First-principles data

Compound  System  Theory  Remark  Result
Cu monomer on a monolayer of W strained pseudomorphically to Mo(110)  -  DFT-PBEsol  the same calculation in r2SCAN+rVV10 missed its lab check on metal adatoms; the added element's arrangement is assumed  adatom adsorption energy E_ads (gas-phase atom as zero, negative if bound) -3.914 eV
β-Si3N4(0001) covered with NH2 (6.0 nm⁻²) and NH (6.0 nm⁻²)  band of the symmetric N-H stretch of weakly hydrogen-bonded NH2 bonded to Si (one mode per cell) at the reacting site after the step N-H* + HfCp(NMe2)3 → N-Hf(C5H5)(NMe2)2* + HNMe2, in-plane cell area of 1.5 nm²  rev-vdW-DF2  such values missed their lab check in r2SCAN+rVV10; the product may have lower forms  harmonic vibrational frequency 3385 cm^-1
first transition state in the aqueous cleavage of the Si-O bond of Si(OH)3-OH by HF  3 further explicit waters, etchant at 1 mol/L, associative path; at this point: Si-F forms  B3LYP-D4/C-PCM  -  interatomic distance r(Si-O) for the bond to the departing group 1.663 Å; imaginary frequency magnitude 197 cm^-1; forming Si–F bond distance 2.204 Å; angle between the forming bond and the leaving-group bond 81 deg
bare (0001) face of ruthenium  bis(cyclopentadienyl)ruthenium adsorbed on a full inhibitor layer of butylphosphonic acid (bound by BuPO3H2 → PC4H10O3* + ½ H2; 5.7 per nm²), A = 1.57 nm² per cell  r²SCAN+rVV10  the reference layer relaxed to a lower form  interatomic distance of the closest molecule–inhibitor hydrogen–hydrogen pair 2.16 Å; Ru height of the precursor above the pristine layer's top heavy atom 2.2 Å; net Bader charge on the adsorbed molecule 0.01 e
N occupying the oxygen site in underdense a-InGaZnO4 (ρ = 5.53 g cm⁻³)  oxygen position formerly bound to zinc (1.96 Å) and indium (2.05, 2.07 Å), electron chemical potential at the CBM, atomic references ½N2 and ½O2  HISS  a learned potential made the glass; not checked against measurements, and a related check on crystals missed; one site in one model; includes a lasting rearrangement of the glass  ΔEf (charge +1) 6.58 eV
Si(OSiH3)(SiH3)2-SiH3 + HF2⁻ reaction in water (Si-Si cleavage, cluster model of Si under native SiO_x)  microsolvated by 3 additional H2O, c(etchant) = 1 mol/L, direct path without an adduct  LC-ωPBE-D3(BJ)/SMD//B3LYP-D4  this method missed its lab check; in ωB97M-V/SMD it lies below a neighboring minimum, so is no barrier from that side  ΔG(TS2, 2 H transfers) vs. separated reactants at 25 °C 92.8 kJ mol⁻¹
gas-phase reaction Si(CH2tBu)(OMe)3 → Si(OMe)3 + CH2tBu  -  PBE0-D3(BJ)  -  R(Si-C_LG) in the reactant, LG = leaving group 1.860 Å; cumulative Wiberg-Mayer bond order of the leaving ligand to the remaining fragment 0.82; inverse compliance constant of the breaking bond 292 N/m; Bader fragment charge of the leaving ligand before dissociation -0.69 e; unrelaxed electronic dissociation energy 432 kJ mol⁻¹
phosphorus substituted for aluminum at the coincidence interface of NiAl(110) and oxygen-terminated alpha-quartz SiO2(0001)  1.74 nm² of interface per solute atom, surface cell ratio 15:8, relative rotation 30°, residual SiO2 strain 2.9% / 0.8%  DFT-r2SCAN  this method missed its lab check; an idealized interface, with no sites tried inside the SiO2; the partner has distorted; the conductor would break within itself first; the fracture surfaces are metastable; the bare oxygen-rich face may have a lower form  change in Griffith work of interfacial separation per solute atom (Rice-Wang, negative if embrittling), solute on the NiAl fracture surface -1.04 eV; solute effect on work of separation, ΔW_sep per unit area, solute on the NiAl cleavage surface -0.10 J m⁻²